Simulation summary

| Crystal | Symmetry | Functional | Energy of formation [eV per atom] |
|---|---|---|---|
| Zr2GaP | No. 11 | r²SCAN | -1.04 |
| Rh3Zn2Si | No. 65 | r²SCAN | -0.70 |
| La2CeTbN4 | No. 10 | r²SCAN | -1.66 |
| Tl3UNp2Te6 | No. 12 | r2SCAN+rVV10 | -0.96 |